DFT-r2SCAN gives an antimony-for-zinc substitution in zinc oxide (net charge +3 e) (remark: such values missed their lab check, which had only other elements) a mean initial-state Zn 2p binding energy shift of 3 atoms at 3.1 Å from the defect centre, relative to the pristine crystal of 1.75 eV, a mean initial-state Zn 2p binding energy shift of 6 atoms at 3.4 Å from the defect centre, relative to the pristine crystal of 1.32 eV, a ΔE_B(Zn 2p) w.r.t. perfect bulk (initial-state approx., 1 atom, 3.5 Å from defect center) of 1.32 eV and a ΔE_B(Zn 2p) w.r.t. perfect bulk (initial-state approx., 1 atom, 5.4 Å from defect center) of 1.82 eV.
DFT-r2SCAN predicts that Sn on Ga's site next to Zn on Ga's site in InGaZnO4 [P2/m] (Ga and Zn ordered in rows, charge 0) (remark: such values missed their lab check, which had only other elements) has a ΔE_B(Zn 2p) w.r.t. perfect bulk (initial-state approx., 1 atom, 1.6 Å from defect center) of -0.04 eV, an average initial-state Zn 2p core-level shift (CLS, binding-energy scale) from pristine bulk for 2 atoms in the shell 2.9 Å from the defect center, lower in value of the shell's 2 environments of -0.16 eV, a mean Zn 2p BE shift vs. defect-free bulk in the initial-state approximation (2 atoms 2.9 Å from the defect centre, higher-valued of 2 groups at this distance) of 0.11 eV and a mean initial-state Zn 2p binding energy shift of 2 atoms at 4.3 Å from the defect centre, relative to the pristine crystal of -0.15 eV.